Computed values

## tetragonal VCoB$_2$ (space group I$\bar{4}$m2), under 2.5 GPa pressure
PBEsol results
atomic volume: 8 A^3/atom

## Zr2Al (space group I4/mcm), +1.6% biaxial strain in the (001) plane
PET-OMat-S (machine-learned potential) results
atomic volume: 21 A^3/atom

## tetragonal SrCaTi$_2$O$_6$ (space group I$\bar{4}$2m), -2.4% equibiaxial strain in (001)
r²SCAN results
atomic volume: 11 A^3/atom

## monoclinic ordered Mo$_{0.5}$W$_{0.5}$O$_2$ (space group Pc)
PBE results
atomic volume: 10 A^3/atom